DFT results

Task: estimate the r2SCAN+rVV10 result for C16H22ORu (No. 2).
Answer: energy separation between the two highest valence bands 0.00 eV

Task: estimate the r2SCAN+rVV10 result for KI2 (C2/m).
Answer: energy separation between the two highest valence bands 0.00 eV

Q: What does r2SCAN+rVV10 give for InSbSe3 (Pnma)?
A: The energy separation between the two highest valence bands is 0.00 eV.

Task: estimate the r²SCAN result for CuPrSrSe2S (No. 63).
Answer: energy separation between the two highest valence bands 0.00 eV

Q: What does r²SCAN give for Al3Na7O8 (No. 2)?
A: The energy separation between the two highest valence bands is 0.00 eV.

Task: estimate the r²SCAN result for HfCa2H8 (No. 44).
Answer: energy separation between the two highest valence bands 0.01 eV

Task: estimate the r2SCAN+rVV10 result for C5H5Br2N (No. 29).
Answer: energy separation between the two highest valence bands 0.00 eV

Task: estimate the r2SCAN+U result for Co3NiNa3O8 (No. 166).
Answer: energy separation between the two highest valence bands 0.07 eV

Q: What does r²SCAN give for Rb2Ge2O3 (No. 199)?
A: The energy separation between the two highest valence bands is 1.75 eV.

Q: What does r²SCAN give for NaCuSe2 (Pnnm)?
A: The energy separation between the two highest valence bands is 0.03 eV.

Task: estimate the r2SCAN+rVV10 result for C18H14Cl2PdS2 (No. 2).
Answer: energy separation between the two highest valence bands 0.19 eV

Task: estimate the r²SCAN result for Mo3Li2S4 (No. 1).
Answer: energy separation between the two highest valence bands 0.02 eV

Task: estimate the r²SCAN result for PtCdBi2O6 (No. 146).
Answer: energy separation between the two highest valence bands 0.45 eV

Task: estimate the r2SCAN+rVV10 result for In2Ag2TeS3 (No. 5).
Answer: energy separation between the two highest valence bands 0.07 eV

Task: estimate the r²SCAN result for Cs2AgZnS5C5N5 (No. 31).
Answer: energy separation between the two highest valence bands 0.00 eV

Q: What does r²SCAN give for RbK2ZnH5 (I4/mcm)?
A: The energy separation between the two highest valence bands is 0.63 eV.

Q: What does r2SCAN+rVV10 give for ZrAg2BaS4 (No. 23)?
A: The energy separation between the two highest valence bands is 1.79 eV.

Task: estimate the r²SCAN result for Au3K5Rb2O2 (No. 139).
Answer: energy separation between the two highest valence bands 0.00 eV

Task: estimate the r²SCAN result for InPb2LiO6 (No. 146).
Answer: energy separation between the two highest valence bands 0.00 eV

Task: estimate the r2SCAN+rVV10 result for C13H11NO3S (No. 2).
Answer: energy separation between the two highest valence bands 0.05 eV

Task: estimate the r2SCAN+rVV10 result for CaSr5Se6 (No. 12).
Answer: energy separation between the two highest valence bands 0.00 eV

Task: estimate the r²SCAN result for Y2SiO7C (No. 2).
Answer: energy separation between the two highest valence bands 0.18 eV

Task: estimate the r2SCAN+rVV10 result for Tl3Pb2PaS6 (C2/m).
Answer: energy separation between the two highest valence bands 0.06 eV

Task: estimate the r2SCAN+rVV10 result for K2TlInCl4 (P2/m).
Answer: energy separation between the two highest valence bands 0.68 eV